First-principles data

Formula; Space group; Method; Magnetic moment [μ_B/atom]
Ru₃PtNi₂; P3m1; WC; 0.17